DFT results

Ca3Au4 [R-3] | DFT (r2SCAN) | net spin moment 0.00 μB per atom
Li6Hf2Zr5TiNi8In6Pb2 [Cm] | hybrid DFT (HSE06) | maximum atomic magnetic moment μ_max 0.77 Bohr magnetons | magnetization 0.01 T
ZrGeO4 [I41/amd] | r2SCAN, quasi-harmonic to first order | average linear CTE at 300 K (r2SCAN) 2.6 ppm/°C | average linear thermal expansion coefficient from 300 to 1000 K calculated with r2SCAN 3.7 ppm/°C | Grüneisen γ (300 K, r²SCAN) 0.63 | thermal pressure coefficient αK_T at 300 K calculated with r²SCAN 1.62 MPa/K
MnNi2Ge3 [Pnma] | r2SCAN, at 300 K with vibrations | phonon-corrected volume V at 300 K from the r2SCAN meta-GGA 14.22 Å^3/atom
InSnF6 [R-3] | DFT (r2SCAN) | RMS Fermi velocity vF,rms 4.71 10⁵ m/s | intraband plasma frequency for a-axis polarisation 2.58 eV | ħω_p,b 2.58 eV | plasma frequency along the c axis 2.83 eV
BeGaAsTe [Pmn21] | DD-RSH-CAM with spin-orbit coupling | computed Eg^dir − Eg (DD-RSH-CAM) 0.03 eV
AgCu2PSe4 [I-42m] | DFT (r2SCAN) | V/N 21.8 Å^3/atom
SiB4O8 [C2], temperature: 300 | DFT (r2SCAN) | κL along c at 300 K (r2SCAN-BTE) 55.51 W/(m K)
CuMnPt2O7 [P-1] | r2SCAN+U | V/N 10.4 Å^3/atom
sphalerite (ZnS) | hybrid DFT (HSE06) | computed energy gap 3.28 eV [measured: band gap = 3.6 eV (β, 0 K)]
Cu2BeSnTe4 [I-4] | strained cells' levels (r2SCAN, without spin-orbit coupling) | deformation potential constant E1 for electrons 3.3 eV
KrF2 [I4/mmm] | PBE0 | computed smallest valence-to-conduction band separation at the same k-point 6.50 eV | density 3.06 g/cm^3 | energy relative to competing phases 64 meV/atom [measured: KrF2 (solid): density = 3.24 g/cm³]
almandine garnet Fe3Al2Si3O12 | r2SCAN+U (remark: the magnetic order is undecided) | maximum atomic magnetic moment μ_max 3.56 Bohr magnetons | magnetization 0.00 T | energetic preference for ferromagnetism over the lowest-lying alternative ordering -2 meV per magnetic atom
In6SnO7(OH)7 [P1] | DFT (r2SCAN) | rigidity modulus 63 GPa | modulus of elasticity 163 GPa
eta-carbide-type Zr4Pd2O | DFT-PBEsol | E_f -1.23 eV/atom
stannite Cu2HgSiTe4, temperature: 300 | DFT (r2SCAN) | maximum directional lattice thermal conductivity at 300 K from the Boltzmann transport equation with r2SCAN 2.72 W/(m K) | lattice contribution to the thermal conductivity at 300 K (directional average, single isotope per element, r2SCAN + BTE) 2.57 W/(m K) | four-phonon scattering fraction for heat-carrying modes at 300 K from the Boltzmann transport equation with r2SCAN 19.9 % | Λ at κ_cum/κL = 0.5 (r2SCAN phonon BTE, 300 K) 100.0 nm | r2SCAN-BTE κl ∥ a at 300 K 2.72 W/(m K) | BTE-calculated b-direction phonon thermal conductivity κph at 300 K in r2SCAN 2.72 W/(m K)
cubic Y2O3 [Ia-3] | r2SCAN for the defects, against the other code's G0W0 band edges | p-type pinning energy E_pin(p) − E_VBM(G₀W₀) 1.21 eV | n-type doping limit below the G0W0 CBM 0.00 eV
Hf2MoC3 [P-3m1] | DFT (r2SCAN) | net spin moment 0.00 μB per atom
BeB2CN4 [I-42m] | DFT (r2SCAN) | bulk modulus 364 GPa
HfH3 [P63/mmc] | DFT (r2SCAN) | E_f -0.38 eV/atom
BaY3Te4 [R-3m] | r2SCAN, for the best-conducting or the mean polarisation (remark: above a zero of ε1 at 1.93 eV that is too damped to count) | lowest plasmon energy for the most conductive or the average polarisation 14.47 eV
HfSnO4 [Cmmm] | DFT (r2SCAN) | density 8.09 g/cm^3 | energy relative to competing phases 26 meV/atom | cohesive energy (E_coh) 6.31 eV/atom
MgZn4Te5 [P3m1] | G0W0@r2SCAN, with spin-orbit coupling where it matters, averaged at 300 K, over all directions | average hole effective mass (G0W0) 0.58 mₑ
Sr4Sn2Se9 [Pbam] | r2SCAN+rVV10 with independent particles and HSE06's gap, at long wavelengths | zero-frequency birefringence at the independent-particle level 0.255 | independent-particle refractive index in the long-wavelength limit 2.64
Cu6Sn4Si6P12S [I-43m] | DFT (r2SCAN) | net spin moment 0.00 μB per atom
Th3P4-type Zr3N4 | HSE06 with spin-orbit coupling where it matters, at 300 K | conduction-band DOS effective mass from HSE06 0.64 mₑ
SrCo2Al9 [I41/amd] | DFT (r2SCAN) | room-temperature resistivity 74.2 μΩ·cm
Sc3Sb2Te [Cmcm], spin-orbit: if heavy | the bands' velocities (r2SCAN, with PBEsol's spin-orbit correction) | plasma frequency ωp (r²SCAN, with any spin-orbit correction) 3.02 eV
GaAl4N5 [P3m1], temperature: 300, grain: 20 | Boltzmann equation in r2SCAN | mean κ_lat at T = 300 K obtained by solving the phonon Boltzmann equation with r2SCAN force constants 144.37 W/(m K) | lattice thermal conductivity along the least conductive direction at 300 K (BTE, r2SCAN) 58.02 W/(m K) | r2SCAN Boltzmann-transport lattice thermal conductivity anisotropy (highest/lowest direction) at 300 K 3.23 | mean relative phonon linewidth at 300 K (BTE, r2SCAN) 0.21 % | ratio of coherence conductivity κc to total lattice thermal conductivity κL at 300 K (BTE with the r2SCAN functional) 0.16 % | r2SCAN orientationally averaged lattice thermal conductivity κ_lat for 20 nm grains at 300 K 20.9 W/(m K)
Tl2Mg3Te4 [Ibam] | DFT (r2SCAN) | r2SCAN-calculated ε_inf 6.94
CsGaSb4 [Pnma], temperature: 300 | Boltzmann equation in r2SCAN+rVV10 | mean κ_lat at T = 300 K obtained by solving the phonon Boltzmann equation with r2SCAN force constants 1.69 W/(m K) | lattice thermal conductivity along the least conductive direction at 300 K (BTE, r2SCAN) 0.76 W/(m K) | r2SCAN Boltzmann-transport lattice thermal conductivity anisotropy (highest/lowest direction) at 300 K 4.56 | mean relative phonon linewidth at 300 K (BTE, r2SCAN) 0.98 % | ratio of coherence conductivity κc to total lattice thermal conductivity κL at 300 K (BTE with the r2SCAN functional) 4.38 %
Nb3W2S10 [P-3m1] | DFT (r2SCAN) | V/N 19.9 Å^3/atom